W₄S₇Se (space group P3m1, No. 156) by PBE+D3(BJ) → calculated electronic band gap 0.74 eV